Simulation summary

| Crystal | Space group | Case | Functional | Remark | Result |
|---|---|---|---|---|---|
| near-interface oxygen vacancy in a-Al2O3/a-InGa3Zn2O8 | - | d = 1.9 Å from interface 1 into a-Al2O3, first shell 2 Al / 1 Ga, E_F = E_V (a-InGa3Zn2O8), μ ref. O2 molecule | r2SCAN meta-GGA | one site in one model; not checked against measurements | formation energy of the +1 charge state 3.24 eV; formation energy of the 0 charge state 5.37 eV |
| O_i in low-density a-InGaZnO4 (ρ = 5.24 g/cm³) | - | E_F = E_c, μ = ½E(O2), O_a–O_b peroxo species when q = 0, r(O_a–In) = 2.15, 2.43 Å, r(O_b–In) = 2.15, 2.23 Å | HISS | a learned potential made the glass; not checked against measurements, and a related check on crystals missed; one site in one model | energy required to form the defect in charge state 0 0.79 eV |
| OH–NiSi(010) adsorption system (nickel/silicon surface termination, Miller indices in the b < a < c setting) | - | - | optB88-vdW//rev-vdW-DF2 | the same calculation in rev-vdW-DF2 missed its lab check | ΔE_f [H2O(g)/H2(g) reference] -1.25 eV |
| CH3CH(CH3)NCHCNC(CH2)CH3 adsorbed on Ni(111) | - | - | rev-vdW-DF2 | this method missed its lab check | ΔE_form with CH4, NH3 and H2 gases as the energy reference 6.91 eV |
| PH2 on the (0001) surface of ruthenium | - | - | rev-vdW-DF2 | this method missed its lab check | ΔE_f [PH3(g)/H2(g) reference] -2.22 eV |
| near-interface oxygen vacancy in a-HfO2/a-SiO2 | - | site with 1 Hf and 1 Si neighbors in amorphous HfO2, 0.3 Å away from interface 1, electron chemical potential at the a-HfO2 VBM, with respect to O2 molecules | r2SCAN meta-GGA | one site in one model; not checked against measurements | formation energy of the +1 charge state 4.01 eV; formation energy of the 0 charge state 5.67 eV |
| atomic B adsorbate on the TaSi2(10-12) surface with Si termination | - | - | optB88-vdW//rev-vdW-DF2 | the same calculation in rev-vdW-DF2 missed its lab check | ΔE_f [BH3(g)/H2(g) reference] -0.85 eV |
| BH2 on the (110) surface of molybdenum | - | - | rev-vdW-DF2 | this method missed its lab check | ΔE_f [BH3(g)/H2(g) reference] -2.46 eV |
| CHCHCHCHC on the (111) surface of rhodium | - | - | rev-vdW-DF2 | this method missed its lab check | ΔE_f [CH4(g)/H2(g) reference] 4.23 eV |
| AlH3I adsorbed on the Al/Sc-terminated Al3Sc(111) surface | - | - | RPBE//rev-vdW-DF2 | the same calculation in rev-vdW-DF2 missed its lab check; a pose with a barely broken bond is lower; some starts fell apart, so it may be short-lived | reaction energy of formation from solid aluminum, gaseous HI and gaseous H2 -1.00 eV |
| CH2C(C)CH adsorbed on CsCl-type RuSi(110) with Ru/Si termination | - | - | RPBE//rev-vdW-DF2 | the same calculation in rev-vdW-DF2 missed its lab check | ΔE_f [CH4(g)/H2(g) reference] 7.17 eV |
| surface-bound SiH2OCH(CH3)2 on silicon-terminated C54-TiSi2(111) | - | - | r2SCAN+rVV10//rev-vdW-DF2 | the same calculation in rev-vdW-DF2 missed its lab check | formation energy ΔE_f with respect to gaseous CH4, H2O, SiH4 and H2 0.71 eV |
| Al(dmap) adsorbed on Al-terminated θ-CuAl2(001) | - | dmap: 1-dimethylamino-2-propoxide | r2SCAN+rVV10//rev-vdW-DF2 | the same calculation in rev-vdW-DF2 missed its lab check | formation energy referenced to solid Al and gas-phase CH4, H2O, NH3 and H2 2.83 eV |
| AlClI on Al-terminated Al3Ta(110) | - | - | rev-vdW-DF2 | this method missed its lab check | E_form using solid Al and HCl, HI and H2 gases as references -3.28 eV |
| Ti(CH3CH(CH3)O)2 adsorbed on Al-terminated γ-TiAl(110) | - | - | RPBE//rev-vdW-DF2 | the same calculation in rev-vdW-DF2 missed its lab check; may include the slab's own magnetism | E_form using solid Ti and CH4, H2O and H2 gases as references 2.61 eV |
| interstitial O2 molecule in a-InZnO with In:Zn = 5:1 | - | at a site beside a void where it rests at charge 0 as a triplet O2 molecule, with O bonded to In at 2.37 Å, In at 2.44 Å, and O bonded to no metal, Fermi level at the conduction band minimum, against O2 gas | r2SCAN meta-GGA | a learned potential made the glass; not checked against measurements, and a related check on crystals missed; without dispersion; one site in one model; in a larger cell the conduction band may take its electrons; includes a lasting rearrangement of the glass | energy required to form the defect in charge state -1 0.61 eV |
| the W adatom on bcc W(111) | - | in a larger cell of 135 sites, ideal cut | RPBE | not checked against measurements; this ideal face wouldn't be stable in equilibrium | formation energy, with the bulk as the reference state 0.21 eV |
| titanium trialuminide | I4/mmm, no. 139 | neutral V_{Al} defect, chemical potentials bounded by the elemental phases or spontaneous vacancy formation, competing compounds not considered | RPBE on r2SCAN geometries | not checked against measurements | E_f (Ti-rich) 1.76 eV; E_f (Al-rich) 2.28 eV |
| oxygen interstitial defect in a-In-Ga-O, In/Ga = 3/1 | - | at a site where it rests at charge 0 as a peroxide ion, with O bonded to In at 2.16 Å, In at 2.25 Å, In at 2.45 Å, and O bonded to Ga at 2.01 Å, In at 2.10 Å, Fermi level at the conduction band minimum, against ½O2 | HISS | a learned potential made the glass; not checked against measurements, and a related check on crystals missed; one site in one model | energy required to form the defect in charge state 0 0.71 eV; energy required to form the defect in charge state -2 -1.25 eV |
| CC(CF3)O on the (211) surface of iridium | - | - | optB88-vdW//rev-vdW-DF2 | the same calculation in rev-vdW-DF2 missed its lab check | formation energy ΔE_f with respect to gaseous CH4, H2O, HF and H2 4.60 eV |
| Co(CH3C(O)CHC(CH2)O) adsorbed on Si-terminated CoSi2(111) | - | - | r2SCAN+rVV10//rev-vdW-DF2 | the same calculation in rev-vdW-DF2 missed its lab check | E_form using solid Co and CH4, H2O and H2 gases as references 4.80 eV |
| SiCl2I adsorbed on Si-terminated NiSi2(111) | - | - | r2SCAN+rVV10//rev-vdW-DF2 | the same calculation in rev-vdW-DF2 missed its lab check | formation energy ΔE_f with respect to gaseous HCl, SiH4, HI and H2 -3.47 eV |
| MoH2(cyclo[CCHCHCHCH])Cp adsorbed on Si-terminated hexagonal MoSi2(10-11) | - | - | RPBE//rev-vdW-DF2 | the same calculation in rev-vdW-DF2 missed its lab check | reaction energy of formation from solid molybdenum, gaseous CH4 and gaseous H2 12.54 eV |
| Rh(cyclo[CCHCHCHCH])(C2H4)2 adsorbed on Si-terminated MnP-type RhSi(011) (axes b < a < c) | - | - | optB88-vdW//rev-vdW-DF2 | the same calculation in rev-vdW-DF2 missed its lab check | reaction energy of formation from solid rhodium, gaseous CH4 and gaseous H2 8.65 eV |
| an S vacancy near the interface of amorphous Al2O3 on monolayer MoS2 | - | 1.5 Å into the monolayer MoS2 from interface 2, at a site bonded to 3 Mo, Fermi level at the VBM of monolayer MoS2, against orthorhombic S8 | HISS | one site in one model; a nearby site is lower; a lower state of another sort isn't counted; a broken-symmetry spin state; not checked against measurements | formation energy of the -1 charge state 4.36 eV |
| self-trapped holes (a peroxide at charge +2) in amorphous In-Ga oxide (In:Ga = 1:5) | - | on atoms within a few Å of an O site at the top of the valence band, originally bonded to Ga at 1.86 Å, In at 2.03 Å, In at 2.13 Å, Fermi level at the conduction band minimum, against the perfect film | r2SCAN meta-GGA | a learned potential made the glass; not checked against measurements, and a related check on crystals missed; a single hole may be bound too weakly; one site in one model | energy required to form the defect in charge state +1 1.85 eV |
| AlCpCl adsorbed on Al/Ni-terminated NiAl(110) | - | - | RPBE//rev-vdW-DF2 | the same calculation in rev-vdW-DF2 missed its lab check | E_form using solid Al and CH4, HCl and H2 gases as references 4.95 eV |
| AlH(N,N′-dimethylacetamidinato) adsorbate on Al/Ir-terminated IrAl(110) | - | Me-amd: N,N'-dimethylacetamidinate | r2SCAN+rVV10//rev-vdW-DF2 | the same calculation in rev-vdW-DF2 missed its lab check; a bond is so stretched that an adsorbate may be little more than its pieces | E_form using solid Al and CH4, NH3 and H2 gases as references 0.84 eV |
| Cl occupying the oxygen site in amorphous 1:2:1 In-Ga-Zn oxide | - | for E_F at the conduction band minimum and ½Cl2 and ½O2 reservoirs, at the oxygen site formerly bound to gallium at 1.84 and 1.87 Å and zinc at 2.33 Å | r2SCAN meta-GGA | a learned potential made the glass; not checked against measurements; one site in one model | energy required to form the defect in charge state +1 0.87 eV; energy required to form the defect in charge state -1 2.84 eV |
| surface-bound Cu(CH3CH(CH3)NC(CH3)NC(CH3)CH3) on copper (111) | - | - | optB88-vdW//rev-vdW-DF2 | the same calculation in rev-vdW-DF2 missed its lab check | E_form using solid Cu and CH4, NH3 and H2 gases as references 6.49 eV |
| surface-bound SiClN(CH3)2 on IrSi (011) in the b < a < c axis setting, Si-terminated | - | - | RPBE//rev-vdW-DF2 | the same calculation in rev-vdW-DF2 missed its lab check | formation energy against CH4(g), NH3(g), SiH4(g), HCl(g) and H2(g) -0.10 eV |
| C2H5 on Al-terminated RuAl(100) | - | - | r2SCAN+rVV10//rev-vdW-DF2 | the same calculation in rev-vdW-DF2 missed its lab check | ΔE_f [CH4(g)/H2(g) reference] 0.96 eV |